Simulation summary

Compound, Space group, System, Theory, Remark, Result
Al3N2P, I-4m2, -, PET-OMAD-S (machine-learned potential), -, shear modulus (Hill average) 67.36 GPa; Young's modulus (Hill average) 174.7 GPa; elastic constant C11 226.1 GPa; elastic constant C12 83.57 GPa; elastic constant C13 119.3 GPa; elastic constant C33 192.6 GPa
TaTiHf2Nb2Si4, P2/m, -, PET-OMat-S (machine-learned potential), -, shear modulus (Hill average) 103.4 GPa; Young's modulus (Hill average) 257.2 GPa; highest zone-centre vibration of the computed cell 458.0 cm⁻¹; energy of mixing from TaTiNb4Si4 and TaTiHf4Si4 in the P4/m structure 4.057 meV/atom; Poisson's ratio (Hill average) 0.244; longitudinal speed of sound in a polycrystal 5.865 km/s
Rb2LiBi, Cmcm, -1% isotropic strain within the (001) plane, PBEsol, -, "energy relative to the unstrained cell 0.624 meV/atom; mean in-plane stress, positive in tension -0.253 GPa"
Sc3PdO, I4/mcm, -, PBEsol, -, density of states within about 0.2 eV of the Fermi level 0.904 states/eV per atom
SrThBr6, R-3, in the SrThCl6 lattice, SG4, -, lowest optical phonon at the zone centre (negative if imaginary) 31.84 cm⁻¹
TiAgCu4, F-43m, shear strain of +1.5% between the [001] and [110] directions, r2SCAN, -, lowest optical phonon at the zone centre (negative if imaginary) 96.07 cm⁻¹
CsYS2O8, P-3m1, -, HSE06, -, theoretical band gap 7.19 eV
Nb3Si2, P4/mbm, -, PET-MAD-S 1.6 (machine-learned potential), -, energy of formation -0.73 eV per atom
TiPd2Zn, I4/mmm, -, optPBE-vdW, -, density of states within about 0.4 eV of the Fermi level 0.833 states/eV per atom
Ti2V3, Fmmm, -, r2SCAN, -, density 5.584 g/cm³; mean distance to the nearest neighbour 2.530 Å; lattice constant a 3.076 Å; lattice constant b 4.506 Å; lattice constant c 21.33 Å; mean distance from the Ti site to its 14 nearest neighbours 2.951 Å
LiCd2AlSe4, I-42m, -, N12, without LO-TO splitting, top optical phonon 354 cm⁻¹
BiAlPAs, Cc, -, PBEsol, -, bulk modulus 45 GPa
Zr2SiAsTe2, P-4m2, -, r2SCAN+D3(BJ), without LO-TO splitting, top optical phonon 343 cm⁻¹
Cd4Zn3S6Se, R3m, at a pressure of 1 GPa, Stillinger-Weber (force field), without LO-TO splitting, top optical phonon 453 cm⁻¹
CrHfAs2, P-3m1, -, r2SCAN+SOC, -, net moment 0.00 μB per atom
NbIrCu4, F-43m, -, PBEsol, -, "shear modulus (Hill average) 98.79 GPa; Young's modulus (Hill average) 259.0 GPa; elastic constant C11 378.1 GPa; elastic constant C12 153.4 GPa; elastic constant C44 90.64 GPa; resistivity times mean free path, ρλ (mean over directions) 41.90 10⁻¹⁶ Ω m²"
LuGa2AlO6, R-3, -, LDA, -, mean electron mass 0.35 electron masses
LaAuS3, P21/m, -, optB88-vdW, -, mean electron mass 0.42 electron masses
CaCuAl, I4/mmm, -, mBEEF, -, density of states within about 0.2 eV of the Fermi level 0.322 states/eV per atom; energy relative to the P-62m structure -45.20 meV/atom
Zr2PtNiGe2, P-4m2, in the Ti2PtNiGe2 lattice, N12-SX, -, theoretical smallest direct gap 1.206 eV
Na3AuI2, I4/mmm, -, HISS+SOC, -, bulk modulus 17 GPa
Ag2HgGeSe2Te2, Fmm2, -, LDA, -, lowest optical phonon at the zone centre (negative if imaginary) 14.78 cm⁻¹
In6GaP3As4, R3m, -, PBEsol, -, lowest optical phonon at the zone centre (negative if imaginary) 26.81 cm⁻¹
Cd2Zn3S3Se2, Imm2, +1% isotropic strain within the (010) plane, LDA, -, "energy relative to the unstrained cell 1.653 meV/atom; mean in-plane stress, positive in tension 1.204 GPa"
Li8Po3Te, Pm-3m, -, r2SCAN, -, density 4.556 g/cm³; mean distance to the nearest neighbour 2.861 Å; lattice constant a 6.659 Å; mean distance from Po to its 8 nearest neighbours 2.895 Å; mean distance from Te to its 8 nearest neighbours 2.849 Å
Cs2CaMgAs2, P-4m2, -, mTASK, doubtful, hole mass (harmonic mean over directions) 2.316 m_e
Y4PdZn, P4/mmm, -, SevenNet-0 (machine-learned potential), -, elastic constant C44 13.07 GPa; Poisson's ratio (Hill average) 0.382; longitudinal speed of sound in a polycrystal 3.634 km/s; transverse speed of sound in a polycrystal 1.587 km/s; elastic Debye temperature 179.9 K
CdHg3Zn4Se8, P3m1, in the CdHg3Zn4S8 lattice, GW (G₀W₀@r2SCAN), -, theoretical band gap 0.80 eV
ordered Ba0.5Ca0.5As, P-6m2, -2% uniaxial deformation along [1-100], optB88-vdW, -, "energy relative to the unstrained cell 2.162 meV/atom; uniaxial stress, positive in tension -1.074 GPa"
Ti3Zn, I4/mmm, -, WC, -, energy of formation -0.12 eV per atom
Zn4InGaO7, P63/mmc, +3% uniaxial deformation along [1-100], RS-DDH, -, theoretical smallest direct gap 3.326 eV
CrAu5, C2/m, -, rev-vdW-DF2, not the ground state, density of states within about 0.4 eV of the Fermi level 0.473 states/eV per atom; spin polarisation near the Fermi level 26.67 %; largest spin moment on one atom 3.605 μB